Simulation summary

| Formula | Symmetry | Case | Method | Remark | Result |
|---|---|---|---|---|---|
| Ni-Ta-Ga compound Ni2TaGa | Fm-3m | - | r2SCAN meta-GGA | - | energy release (−ΔE) on reactive uptake of N2 4.37 eV per molecule; first-step gravimetric N2 capacity 2.9 % |
| magnesium manganese germanide MgMnGe | P4/nmm | - | r2SCAN meta-GGA | - | energy release (−ΔE) on reactive uptake of N2 2.82 eV per molecule; first-step gravimetric N2 capacity 6.1 % |
| Ta-Ru compound TaRu3 | P-6m2 | - | r2SCAN meta-GGA | - | energy release (−ΔE) on reactive uptake of N2 3.30 eV per molecule; first-step gravimetric N2 capacity 2.9 % |
| La-Cu-Ga compound LaCu4Ga | Cmmm | species: N2, start: crystal | r2SCAN meta-GGA | the crystal is unstable | energy release (−ΔE) on reactive uptake of N2 4.80 eV per molecule |
| scandium platinum germanide Sc4Pt7Ge6 | Im-3m | - | r2SCAN meta-GGA | - | energy release (−ΔE) on reactive uptake of N2 3.71 eV per molecule; first-step gravimetric N2 capacity 1.4 % |
| D022 TaGa3 | - | - | r2SCAN meta-GGA | - | energy release (−ΔE) on reactive uptake of N2 3.77 eV per molecule; first-step gravimetric N2 capacity 3.6 % |